Simulation summary

## InBiO4 (P2/c), -1.5% biaxial strain in the (001) plane
PBEsol results
calculated E$_g$: 0.00 eV

## Ba2MgF6 (P-3m1)
mBEEF results
calculated E$_g$: 8.32 eV